Crystal	Space group	Case	Method	Remark	γ_surf [J m-2]
monoclinic In4O3Te3	Cm	(010) surface, 4.2 Å film	DFT-r2SCAN	doubtful: it includes the strain energy of another functional's geometry	0.3